DFT results

LiNbRhIn (F-43m) was studied in WC, where its electron band mass equals 0.30 m0.
Rb3PTe4 (I-43m) was studied in r²SCAN, where its electron band mass equals 0.61 m0.
MgCdGe2P4 (I-4) was studied in GGA-PBEsol (remark: doubtful: two programs disagree under PBEsol), where its electron band mass equals 0.19 m0.
Within r2SCAN+D3(BJ)-ATM, Ca2SnSe4 (Pbam) is found to have an electron band mass of 0.29 m0.
In2Ga2SSe3 (Pm) was studied in optB86b-vdW, where its electron band mass equals 0.13 m0.
SrSnTeO6 (P312) was studied in vdW-DF2, where its electron band mass equals 0.41 m0.
Ga4CO4 (Cmc21) was studied in DFT-LDA, where its electron band mass equals 0.27 m0.
Within PBEsol+D3, Mg3In2Se6 (R3) is found to have an electron band mass of 0.14 m0.
Within DFT-LDA, In2C3N6 (R32) is found to have an electron band mass of 1.38 m0.
Within SCAN+rVV10, Al3As2Sb (Imm2) is found to have an electron band mass of 0.32 m0.
Ba2CdSeO6 (Fm-3m) was studied in SCAN, where its electron band mass equals 0.18 m0.
InGaTe2S (Cm) was studied in HSE06+D3(BJ), where its electron band mass equals 0.17 m0.
Within r2SCAN+D3(BJ)-ATM, KLu2NbO6 (R3) (remark: doubtful) is found to have an electron band mass of 3.66 m0.
Within GGA-PBEsol, ScInCO (P63mc) is found to have an electron band mass of 0.30 m0.
Cu4Mg2SiGeS8 (Pm) was studied in HISS, where its electron band mass equals 0.35 m0.
Within rev-vdW-DF2, Mg2In2S3Te2 (P-3m1) is found to have an electron band mass of 0.30 m0.